compound & symmetry & system & method & remark & result \\
\hline
WC-type NbN & - & Sb_Nb, 1 in 18 & LDA & doubtful: it includes the strain energy of another functional's geometry & ΔE_sub 5.4 eV \\
IrB2(100) slab & Pmmn, orthorhombic & 7.8 Å film & TM & - & DOS near EF (about ±0.2 eV) 0.247 states/eV per atom \\
ordered Na0.5Li0.5O(11-20) slab & P6_3/mmc, hexagonal & 4.9 Å film & HISS & - & calculated min. direct gap 4.332 eV \\
Ta2AuAl(100) slab & I4/mmm, tetragonal & 7.8 Å film & r2SCAN & - & specific surface energy 2.3 J m-2 \\
CaSc2Pd2 & P4/mbm & (100) surface, 3.9 Å film & HSE06 & - & DOS near EF (about ±0.2 eV) 0.723 states/eV per atom \\
Mg6Pt5Ag & - & slab model of the (001) surface, about 14 Å thick ({101} on the underlying tetragonal axes), with In for the outermost Mg & PBEsol & - & workfunction 4.5 eV \\
Mn5Si3-type Ti5Si3 & - & Ag_Ti (8-fold site), 1 in 30 & r2SCAN & - & DOS near EF (about ±0.4 eV) 0.659 states/eV per atom \\
MgYPd2 & P4/mmm, tetragonal & - & LDA & - & DOS near EF (about ±0.2 eV) 0.398 states/eV per atom; average band velocity magnitude at EF 6.649 10⁵ m/s \\
VCo2Ga3 & P4/mmm & - & PBEsol & - & lattice parameter a 2.784 Å; lattice parameter c 9.419 Å; theoretical density 8.595 g/cc; mean nearest-neighbour (NN) spacing 2.486 Å; minimum distance between any two atoms 2.449 Å \\
Sr2Cu4GaSn3 & P-4m2, tetragonal & Xe_i^×, 30-atom cell, from the pure elements & PET-MAD-S 1.6 (machine-learned potential) & - & defect formation energy 5.0 eV \\
NbMoSn4 & I4/mcm, tetragonal & Sb_Sn, 1 in 16 & r2SCAN+SOC & doubtful: it includes the strain energy of another functional's geometry & ΔE_sub -0.2 eV \\
Ga2Al4N3As3 & P3m1, trigonal & - & PBEsol & - & DOS near EF (about ±0.4 eV) 0.108 states/eV per atom \\